[r²SCAN] BaSrC4 [C2]: theoretical band gap = 2.40 eV
[HSE] Tl2TiO3 [Pnma]: theoretical band gap = 2.89 eV